First-principles data

At the DFT-r2SCAN level, barium magnesium iridium oxide (Ba3MgIrO6) in R-3c, #167 shows a 5p orbital population per Ba atom (occupied states) of 5.8, a centroid of the occupied Ba 5p PDOS (E_VBM = 0) of -12.24 eV, a 5d orbital population per Ir atom (occupied states) of 6.7, a centroid of the occupied Ir 5d PDOS (E_VBM = 0) of -3.47 eV, a 2p orbital population per O atom (occupied states) of 5.2 and a centroid of the occupied O 2p PDOS (E_VBM = 0) of -3.34 eV.

According to DFT-r2SCAN, Y4AuSe2S in P2/m, #10 has a 4d orbital population per Y atom (occupied states) of 2.1, an Y 4d-band center vs. EF (occupied states) of -3.09 eV, a 5d orbital population per Au atom (occupied states) of 9.5, an Au 5d-band center vs. EF (occupied states) of -5.40 eV, a 4p orbital population per Se atom (occupied states) of 4.6 and a Se 4p-band center vs. EF (occupied states) of -4.69 eV.

At the DFT-r2SCAN level, zirconium nickel aluminum antimonide (Zr2Ni2AlSb) in I-42d, #122 shows a 5s orbital population per Sb atom (occupied states) of 1.5, a centroid of the occupied Sb 5s PDOS (E_VBM = 0) of -10.04 eV, a 5p orbital population per Sb atom (occupied states) of 3.7 and a centroid of the occupied Sb 5p PDOS (E_VBM = 0) of -3.33 eV.

According to DFT-r2SCAN, ScCoBC in P4/nmm, #129 has a 3d orbital population per Sc atom (occupied states) of 1.7, a Sc 3d-band center vs. EF (occupied states) of -2.87 eV, a 3d orbital population per Co atom (occupied states) of 7.7, a Co 3d-band center vs. EF (occupied states) of -2.61 eV, a 2p orbital population per B atom (occupied states) of 2.6 and a 2p orbital population per C atom (occupied states) of 3.4.